First-principles data

formula, symmetry, functional, mean density of states in a window of roughly ±0.2 eV centred on E_F [states/eV per atom]
trigonal Hf2CoPtGe2, P3m1, r2SCAN-L, 0.491